Calculated properties

[r2SCAN] Ta2Nb4C5N [C2/m]: bulk modulus B_0 = 316 GPa
[PBEsol] tetragonal TiSiAs [P4/nmm]: bulk modulus B_0 = 139 GPa
[r²SCAN+rVV10] rhombohedral AcKTe2 [R-3m]: bulk modulus B_0 = 27 GPa
[r2SCAN] orthorhombic TiGeSi [Fdd2]: bulk modulus B_0 = 135 GPa
[r2SCAN] monoclinic scandium aluminate (ScAlO3) [P2_1/c]: bulk modulus B_0 = 162 GPa; vs observed: ScAlO3 (orthorhombic perovskite, Pnma): bulk modulus 218 GPa (298 K)
[r2SCAN] cubic NiScLiSi [F-43m]: bulk modulus B_0 = 118 GPa
[r2SCAN] CeHf7O16 [P2]: bulk modulus B_0 = 162 GPa
[r²SCAN+U] MnTiO4 [Cmmm]: bulk modulus B_0 = 240 GPa